Computed values

* monoclinic Pt3Si, compare: mixture: BEEF-vdW against the same mixture relaxed again energy in BEEF-vdW above the mixture of its competing phases 29 meV per atom
* beta-KSiH3, compare: mixture: BEEF-vdW against the same mixture relaxed again (remark: relaxed again to a volume 9% larger than its try's) energy in BEEF-vdW above the mixture of its competing phases 14 meV per atom
* Al4SiC4 (#62), compare: mixture: BEEF-vdW against the same mixture relaxed again energy in BEEF-vdW above the mixture of its competing phases 32 meV per atom
* Sc5AlSe4 (#87), compare: mixture: BEEF-vdW against the same mixture relaxed again energy in BEEF-vdW above the mixture of its competing phases 62 meV per atom